{"compound": "ZrPtZn₂ (110) surface", "space_group": "Fm3̄m, cubic", "method": "r2SCAN", "work function [eV]": 4.38}
{"compound": "Rb₂Te₂S", "space_group": "Cc, monoclinic", "method": "r2SCAN", "density [g/cm³]": 4.00, "energy above competing phases [meV/atom]": 23, "cohesive energy [eV/atom]": 2.70}
{"compound": "(111)-oriented germanium with 66.7% F and 33.3% N surface coverage at +1% strain", "method": "LDA", "remark": "counted from the hydrogen-terminated face", "added surface stress [N/m]": 2.86}
{"compound": "Li₂SiS₃", "space_group": "Cmc2₁, orthorhombic", "method": "a learned potential, on slabs that it relaxed and DFT didn't", "mean surface energy of the equilibrium shape, from slabs that a learned potential relaxed and DFT didn't [J/m²]": 0.50, "share of the equilibrium shape on its main form of face, from slabs that a learned potential relaxed and DFT didn't [%]": 38, "flatness of the equilibrium shape, from slabs that a learned potential relaxed and DFT didn't": 1.27, "elongation of the equilibrium shape, from slabs that a learned potential relaxed and DFT didn't": 1.26, "sphericity of the equilibrium shape, from slabs that a learned potential relaxed and DFT didn't": 0.87}